formula & method & remark & electron injection barrier [eV] & hole injection barrier [eV] \\
\hline
Cmc21 MoP2(021) on P42/m La2Pd2O5(111) & r2SCAN+rVV10 with HSE06 band edges & this method failed a lab check: a barrier's change between two metals on one substrate & 0.94 & 1.92 \\
Cu2SnTe3(121)/SrGa4O7(100) contact & r2SCAN+rVV10 with HSE06 band edges & this method failed a lab check: a barrier's change between two metals on one substrate & 1.63 & 2.74 \\
CoSi2–Si(100) interface, with segregated Ir & r2SCAN with HSE06 band edges & this method failed its lab check & 0.68 & 0.44 \\
Nb3Te(110)/PtO2(010) contact & r2SCAN+rVV10 with HSE06 band edges & this method failed a lab check: a barrier's change between two metals on one substrate & 0.77 & 1.34 \\
LaPd3–β-Ga2O3(100) interface & r2SCAN with HSE06 band edges & this method failed its lab check & 0.17 & 4.02 \\
TaSb2(20-1)/SiC(110) [F-43m] contact & r2SCAN+rVV10 with HSE06 band edges & this method failed a lab check: a barrier's change between two metals on one substrate & 0.56 & 1.66 \\
Ni2Si–AlSb(001) interface & r2SCAN with HSE06 band edges & this method failed a lab check: a barrier's change between two contacts on one III–V crystal; this method failed a lab check: a barrier's change between two nitrides or other such compounds on Si or Ge & 0.92 & 0.65 \\
V3Sb(110)/tetragonal BaTiO3(110) contact & r2SCAN+rVV10 with HSE06 band edges & this method failed a lab check: a barrier's change between two metals on one substrate & 0.04 & 3.24 \\